Simulation summary

According to HSE06 on r²SCAN geometries, the nearest metal to an H on metal at an O vacancy holding two H (charge 0) in amorphous In-Ga-Zn oxide (In:Ga:Zn = 2:1:3) (remark: such values missed their lab check, which had only other elements; a learned potential made the glass) has a size of the quadrupole coupling C_Q of ¹¹⁵In (mean over 7 sites where that is In) of 245 MHz, a size of the quadrupole coupling C_Q of ¹¹⁵In (lowest of 7 sites where that is In) of 117 MHz, a size of the quadrupole coupling C_Q of ¹¹⁵In (highest of 7 sites where that is In) of 480 MHz, a scatter (1σ) of the size of the quadrupole coupling C_Q of ¹¹⁵In (over 7 sites where that is In) of 120 MHz, a size of the quadrupole coupling C_Q of ¹¹⁵In (mean over the 3 sites where it's bonded to 4 O and 1 H) of 332 MHz and a size of the quadrupole coupling C_Q of ¹¹⁵In (mean over the 4 sites where it's bonded to 5 O and 1 H) of 179 MHz. At the HSE06 on r²SCAN geometries level, the nearest metal to an H on metal at an O vacancy holding one H (charge +1) in amorphous In-Ga oxide (In:Ga = 3:1) (remark: such values missed their lab check, which had only other elements; a learned potential made the glass; some sites include a lasting rearrangement of the glass) shows a size of the quadrupole coupling C_Q of ¹¹⁵In (mean over 14 sites where that is In) of 217 MHz, a size of the quadrupole coupling C_Q of ¹¹⁵In (lowest of 14 sites where that is In) of 92 MHz, a size of the quadrupole coupling C_Q of ¹¹⁵In (highest of 14 sites where that is In) of 536 MHz, a scatter (1σ) of the size of the quadrupole coupling C_Q of ¹¹⁵In (over 14 sites where that is In) of 114 MHz, a size of the quadrupole coupling C_Q of ¹¹⁵In (mean over the 3 sites where it's bonded to 4 O and 1 H) of 235 MHz and a size of the quadrupole coupling C_Q of ¹¹⁵In (mean over the 10 sites where it's bonded to 5 O and 1 H) of 221 MHz. At the HSE06 on r²SCAN geometries level, a metal with a share of the trapped electrons at interstitial H (charge -1; with two electrons trapped on metals) in amorphous In-Zn-O with In:Zn = 1:2 (remark: such values missed their lab check, which had only other elements; a learned potential made the glass; most sites may ionize in a larger cell; most sites include a lasting rearrangement of the glass; most sites are probably less stable than at charge +1) shows a size of the quadrupole coupling C_Q of ¹¹⁵In (mean over 32 sites where that is In) of 293 MHz, a size of the quadrupole coupling C_Q of ¹¹⁵In (lowest of 32 sites where that is In) of 111 MHz, a size of the quadrupole coupling C_Q of ¹¹⁵In (highest of 32 sites where that is In) of 527 MHz, a scatter (1σ) of the size of the quadrupole coupling C_Q of ¹¹⁵In (over 32 sites where that is In) of 106 MHz, a size of the quadrupole coupling C_Q of ¹¹⁵In (mean over the 12 sites where it's bonded to 3 O) of 363 MHz and a size of the quadrupole coupling C_Q of ¹¹⁵In (mean over the 16 sites where it's bonded to 4 O) of 276 MHz. At the r²SCAN level, a metal with a share of the trapped electrons at an O vacancy holding one H (charge -1; with two electrons trapped on metals) in amorphous In-Zn-O with In:Zn = 1:5 (remark: such values missed their lab check, which had only other elements; a learned potential made the glass; most sites may ionize in a larger cell; some sites include a lasting rearrangement of the glass; most sites are probably less stable than at charge +1) shows a size of the quadrupole coupling C_Q of ¹¹⁵In (mean over 10 sites where that is In) of 287 MHz, a size of the quadrupole coupling C_Q of ¹¹⁵In (lowest of 10 sites where that is In) of 123 MHz, a size of the quadrupole coupling C_Q of ¹¹⁵In (highest of 10 sites where that is In) of 454 MHz and a scatter (1σ) of the size of the quadrupole coupling C_Q of ¹¹⁵In (over 10 sites where that is In) of 102 MHz.